Q: What does harmonic transition-state theory on rev-vdW-DF2 give for the dissociation of Rh(acac)3* into Rh(acac)2* and acac* on Rh(211) with 11.2 preadsorbed B atoms per nm² (1.78 nm² cell, acac: acetylacetonate) (remark: this method missed its lab check on clean surfaces' barriers; DFT didn't follow the whole path; may be too fast, as any rise to the separated fragments isn't counted)?
A: The log10 of the reactive sticking probability at 300 °C is 0.0.

Task: estimate the harmonic transition-state theory on RPBE//rev-vdW-DF2 result for SiHCl3(ad) → SiCl3(ad) + H(ad) on Ni/Si-terminated NiSi(111) precovered with PF3 at 2.6 × 10¹⁴ cm⁻² (periodic surface cell of 1.16 square nanometres) (remark: may be too fast, as any rise to the separated fragments isn't counted).
Answer: log₁₀ of the reaction probability per gas-surface collision at 300 °C, without blocking by the layer -19.2

Q: What does harmonic transition-state theory on rev-vdW-DF2 give for Ta(CH3)3Cl2(a) → Ta(CH2)(CH3)2Cl2(a) + H(a) on Si-terminated TaSi2(10-12) predosed to a coverage of 6.5 I atoms/nm² (periodic surface cell of 1.53 square nanometres) (remark: this method missed its lab check on clean surfaces' barriers; the surface itself rearranges; the layer rearranges into a higher form than its reference, and a lower one may exist; the search may have missed a lower arrangement of the layer; may be too fast, as any rise to the separated fragments isn't counted)?
A: The log₁₀ of the reaction probability per gas-surface collision at 300 °C, without blocking by the layer is -21.3.

Task: estimate the harmonic transition-state theory on RPBE//rev-vdW-DF2 result for the reaction SiHCl3* → SiCl3* + H* on Si-terminated PtSi(011) (axes b < a < c) precovered with 15.8 Si per nm² (1.58 nm² cell) (remark: the saddle has no imaginary mode on a rigid slab; the search may have missed a lower arrangement of the layer; may be too fast, as any rise to the separated fragments isn't counted).
Answer: log10 of the reactive sticking probability at 300 °C -15.8

Q: What does harmonic transition-state theory on RPBE//rev-vdW-DF2 give for splitting of CH3OH* into CH3* and OH* on the (321) face of molybdenum with preadsorbed bromine at 6.3 × 10¹⁴ cm⁻² (periodic surface cell of 1.11 square nanometres) (remark: a structure isn't fully relaxed; the layer rearranges into a higher form than its reference, and a lower one may exist; a lower path, on which other bonds change too, may exist; any barrier to entering the layer is left out)?
A: The log₁₀ of the reaction probability per gas-surface collision at 300 °C, without blocking by the layer is -9.9.

Q: What does harmonic transition-state theory on optB88-vdW//rev-vdW-DF2 give for the dissociation of adsorbed BH3 into adsorbed BH2 and H on B-precovered Ru(0001) (23.6 B atoms per nm²) (periodic surface cell of 1.02 square nanometres) (remark: the same calculation in rev-vdW-DF2 missed its lab check on clean surfaces' barriers; the layer has a lower arrangement that the search missed; the saddle has no imaginary mode on a rigid slab; counts from the reactant's rearranged layer; the top may be too high, as its layer is in a higher form than the reactant's; the search may have missed a lower arrangement of the layer)?
A: The log10 of the reactive sticking probability at 300 °C is 0.0.

Q: What does harmonic transition-state theory on r2SCAN+rVV10//rev-vdW-DF2 give for the reaction Ir(cod)(Cp)* → Ir(cyclo[CCH2CH2CHCHCH2CH2CH])(Cp)* + H* on Ir(211) precovered with 1.6 (Cp) per nm² (1.82 nm² cell, cod: 1,5-cyclooctadiene) (remark: the same calculation in rev-vdW-DF2 missed its lab check on clean surfaces' barriers; the barrier may be far too high, as the path may not begin at the reactant's lowest pose; any barrier to entering the layer is left out; may be too fast, as any rise to the separated fragments isn't counted)?
A: The log₁₀ of the reaction probability per gas-surface collision at 300 °C, without blocking by the layer is 0.0.

Task: estimate the harmonic transition-state theory on RPBE//rev-vdW-DF2 result for the elementary step Si3H8* → SiH3SiHSiH3* + H* on the Si termination of tetragonal MoSi2(112) at 6.5 nm⁻² Br precoverage (periodic surface cell of 1.24 square nanometres) (remark: the layer has a lower arrangement that the search missed; the surface itself rearranges; the layer rearranges into a higher form than its reference, and a lower one may exist).
Answer: log₁₀ of the reaction probability per gas-surface collision at 300 °C, without blocking by the layer -27.6

Task: estimate the harmonic transition-state theory on optB88-vdW//rev-vdW-DF2 result for SiH3N(CH3)2(ads) → SiH2N(CH3)2(ads) + H(ads) on Si-terminated IrSi(011), axes b < a < c, at an Cl precoverage of 7.6 nm⁻² (periodic surface cell of 1.57 square nanometres) (remark: the same calculation in rev-vdW-DF2 missed its lab check on clean surfaces' barriers; the layer rearranges into a higher form than its reference, and a lower one may exist; any barrier to entering the layer is left out; may be too fast, as any rise to the separated fragments isn't counted).
Answer: log₁₀ of the reaction probability per gas-surface collision at 300 °C, without blocking by the layer -7.3

Task: estimate the harmonic transition-state theory on RPBE//rev-vdW-DF2 result for the reaction Ni(CH2CHCH2)(Cp)* → Ni(Cp)* + CH2CHCH2* on Ni-terminated δ-Ni2Si(100) (axes b < a < c) precovered with 5.7 CH3 per nm² (periodic surface cell of 1.05 square nanometres) (remark: the layer rearranges into a higher form than its reference, and a lower one may exist; may be too fast, as any rise to the separated fragments isn't counted).
Answer: log₁₀ of the reaction probability per gas-surface collision at 300 °C, without blocking by the layer -29.4

Q: What does harmonic transition-state theory on r2SCAN+rVV10//rev-vdW-DF2 give for NbI5(a) → NbI4(a) + I(a) on Si-terminated NbSi2(10-12) predosed to a coverage of 7.8 Cl atoms/nm² (periodic surface cell of 1.53 square nanometres) (remark: the same calculation in rev-vdW-DF2 missed its lab check on clean surfaces' barriers; the layer has a lower arrangement that the search missed; the surface itself rearranges; counts from the reactant's rearranged layer; the top may be too high, as its layer is in a higher form than the reactant's; any barrier to entering the layer is left out; no saddle, as the path falls straight to the products; may be too fast, as any rise to the separated fragments isn't counted)?
A: The log₁₀ of the reaction probability per gas-surface collision at 300 °C, without blocking by the layer is -0.1.

Q: What does harmonic transition-state theory on RPBE//rev-vdW-DF2 give for SiHCl3(a) → SiCl3(a) + H(a) on Si-terminated NiSi2(111) predosed to a coverage of 8.7 Cl atoms/nm² (periodic surface cell of 1.15 square nanometres) (remark: the barrier may be too high, as the path starts above the reactants' lowest state; the surface itself rearranges; the layer rearranges into a higher form than its reference, and a lower one may exist; may be too fast, as any rise to the separated fragments isn't counted)?
A: The log₁₀ of the reaction probability per gas-surface collision at 300 °C, without blocking by the layer is -36.7.

Task: estimate the harmonic transition-state theory on RPBE//rev-vdW-DF2 result for the reaction TiF4* → TiF3* + F* on Al-terminated Al3Ti(110) precovered with 5.7 C2H5 per nm² (1.4 nm² cell) (remark: the barrier may be too high, as the path starts above the reactants' lowest state; the saddle has no imaginary mode on a rigid slab; the layer rearranges into a higher form than its reference, and a lower one may exist; any barrier to entering the layer is left out; may be too fast, as any rise to the separated fragments isn't counted).
Answer: log₁₀ of the reaction probability per gas-surface collision at 300 °C, without blocking by the layer -24.9

Task: estimate the harmonic transition-state theory on RPBE//rev-vdW-DF2 result for the reaction Al(N(CH3)2)3* → Al(N(CH3)2)2* + N(CH3)2* on Al/Ni-terminated NiAl(110) precovered with 1.2 iPr-dad per nm² (1.64 nm² cell, iPr-dad: 1,4-diisopropyl-1,4-diazabutadiene) (remark: any barrier to entering the layer is left out; may be too fast, as any rise to the separated fragments isn't counted).
Answer: log₁₀ of the reaction probability per gas-surface collision at 300 °C, without blocking by the layer -24.8

Q: What does harmonic transition-state theory on optB88-vdW//rev-vdW-DF2 give for the reaction WOF4* → WOF3* + F* on Si-terminated tetragonal WSi2(112) precovered with 3.2 N(CH3)2 per nm² (periodic surface cell of 1.24 square nanometres) (remark: the same calculation in rev-vdW-DF2 missed its lab check on clean surfaces' barriers; any barrier to entering the layer is left out; DFT didn't follow the whole path; may be too fast, as any rise to the separated fragments isn't counted)?
A: The log₁₀ of the reaction probability per gas-surface collision at 300 °C, without blocking by the layer is -0.5.